At the r2SCAN level, Si replacing As at a full screw dislocation in GaAs (F$\bar{4}$3m, No. 216) (Burgers vector 1/2⟨110⟩, line along ⟨110⟩, core structure: glide set, reconstructed with a double period, one defect per 16.0 Å of line) (remark: this method missed its lab check in Si) shows a binding energy to the dislocation in charge state -1 (positive = attractive) of 0.50 eV.

According to HSE06 on r²SCAN geometries, Cr substituting for Si at the C-core basal-plane 30° Shockley partial in SiC (P6$_{3}$mc, No. 186) (4H polytype, Burgers vector 1/3⟨1-100⟩, line along ⟨11-20⟩, glide plane (0001), core structure: glide set, with its core atoms paired along the line, one defect per 12.3 Å of line) (remark: the same calculation in r2SCAN missed its lab check in Si) has a defect–dislocation binding energy at E$_{F}$ = E$_{V}$ + 0.46 eV, positive for attraction of 0.49 eV and a defect–dislocation binding energy at E$_{F}$ = E$_{V}$ + 2.39 eV, positive for attraction of 1.36 eV.

At the r2SCAN level, interstitial Mn at the 90° Shockley partial in Si (Fd-3m) (Burgers vector 1/6⟨112⟩, line along ⟨110⟩, glide plane (111), core structure: glide set, with the single-period reconstruction, one defect per 15.4 Å of line) (remark: this method missed its lab check; the clean core has a lower form, which was corrected for) shows a binding energy to the dislocation in charge state +1 (positive = attractive) of 0.45 eV and a binding energy to the dislocation in charge state 0 (positive = attractive) of 0.60 eV.

At the r2SCAN level, a vacant Ga site at the Ga-core Lomer edge dislocation in GaP (F$\bar{4}$3m, No. 216) (Burgers vector 1/2⟨110⟩, line along ⟨110⟩, glide plane (001), core structure: 5/7 ring, one defect per 15.4 Å of line) (remark: this method missed its lab check in Si; may be much too strong, as the cell's other dislocations add to the shear; includes the potential of a charged line, which depends on the cell; the crystal between the cell's cores is strongly sheared; a neighbour fills the vacancy at the core or in the bulk) shows a defect–dislocation binding energy at midgap E$_{F}$, q = +1 at the core and q = -2 in the bulk, positive for attraction of 2.23 eV, a binding energy to the dislocation in charge state +1 (positive = attractive) of 3.04 eV, a binding energy to the dislocation in charge state -1 (positive = attractive) of 0.97 eV, a binding energy to the dislocation in charge state -2 (positive = attractive) of 0.78 eV and a binding energy to the dislocation in charge state -3 (positive = attractive) of 0.49 eV.